Relaxed structures from a DFT study of a free-standing (0001) film of 8 cation layers cut from α (corundum, R-3c) Al2O3; indexed on a 4.8 × 4.8 × 13.0 Å cell, with 3 H2O taken up on each face per 20 Å² cell

They can include metastable forms, forms that only their symmetry keeps from distorting, and reference structures, such as a clean host or a free molecule. Many lattices were held, and may come from another functional. Learned potentials proposed many of the starting structures, and made any amorphous part.

A film (16 Al, 12 H and 30 O atoms), relaxed in r2SCAN+rVV10:
58
Lattice="4.7496 0 0 2.3748 4.1133 0 0 0 35.2" pbc="T T F"
H 5.897 3.921 7.023
H 1.529 1.06 7.578
O 3.132 2.94 7.742
H 4.076 3.209 7.665
O 3.163 0.159 7.844
H 3.201 1.969 7.905
O 5.48 1.388 8.023
H 5.852 1.987 8.814
Al 4.587 0.025 9.133
H 2.165 0.104 9.271
O 6.285 2.67 10
O 3.951 4.109 10.041
O 3.86 1.342 10.115
Al 4.738 2.665 10.98
Al 2.394 1.387 11.259
O 5.513 1.464 12.209
O 3.275 2.737 12.202
O 5.451 3.997 12.209
Al 4.738 0 13.037
Al 4.748 2.754 13.552
O 1.447 0.001 14.377
O 4.019 1.265 14.363
O 6.393 2.86 14.373
Al 2.372 1.375 15.207
Al 4.748 0.004 15.689
O 3.1 0.117 16.528
O 0.917 1.377 16.53
O 3.1 2.635 16.531
Al 4.748 2.748 17.372
Al 2.373 1.377 17.849
O 4.019 1.487 18.692
O 6.201 2.748 18.69
O 4.021 4.008 18.69
Al 4.749 0.005 19.531
Al 4.746 2.747 20.014
O 5.475 1.265 20.85
O 3.093 2.862 20.843
O 3.292 0.005 20.855
Al 2.375 1.382 21.671
Al 4.737 0.009 22.182
O 1.632 0.083 23.009
O 3.834 1.403 23.011
O 1.638 2.623 23.021
Al 4.779 2.755 23.956
Al 2.324 1.318 24.246
O 5.475 4.076 25.111
O 5.488 1.434 25.204
O 3.181 2.738 25.183
H 3.616 2.316 25.948
Al 4.6 0.081 26.075
H 5.87 2.181 26.425
O 6.267 2.75 27.207
H 2.242 0.331 27.328
O 3.775 1.263 27.364
O 3.731 4.037 27.495
H 2.225 2.185 27.571
H 3.955 3.091 27.625
H 4.267 1.11 28.177
